Calculated properties

orthorhombic CaLaAuSSe2 (space group Cmcm), at 6 GPa by r²SCAN (remark: doubtful) → me* 0.31 m_0
orthorhombic Sc2AgLi (space group Cmcm) by GGA-PBEsol → average volume per atom 19.5 Å3/atom